Computed values

crystal  symmetry  functional  heat of formation [eV atom⁻¹]  experimental value
tetragonal GaAgTe2  I-42d, tetragonal  HSE06+D3  -0.3  formation enthalpy -119.6 kJ/mol (298 K, EMF)
cubic NaClO3  -  PBE+D3  -0.7  formation enthalpy -365.8 kJ/mol, or -0.7583 eV/atom (cubic)
orthorhombic Sn3MgCs2Se8  P2_12_12_1, orthorhombic  PBE0  -0.9  -
Mn5Si3-type Ti5Si3  -  r²SCAN+D4  -0.8  formation enthalpy -138.4 kcal/mol, or -0.7502 eV/atom (298 K)